Computed values

an optimally tuned hybrid with spin-orbit coupling gives CsGaTe2 (C2/c) a calculated band gap of 2.52 eV.
hybrid DFT (HSE06) gives KMgBO3 (P213) a calculated band gap of 6.31 eV.
hybrid DFT (HSE06) predicts that alpha-MgH2 (P42/mnm) has a calculated band gap of 4.85 eV.
r2SCAN+rVV10 gives CdZrSnS4 (Imma) a calculated band gap of 0.00 eV.
r2SCAN+rVV10 predicts that HgCdS4 (P21/c) has a calculated band gap of 0.72 eV.
r2SCAN+rVV10 predicts that Sn3SbAs2 (I4/mmm) has a calculated band gap of 0.00 eV.
r2SCAN+rVV10 gives MgBe7Te8 (Cmc21) a calculated band gap of 2.61 eV.
hybrid DFT (HSE06) gives Ca2AlSiAs (P63/mmc) a calculated band gap of 0.26 eV.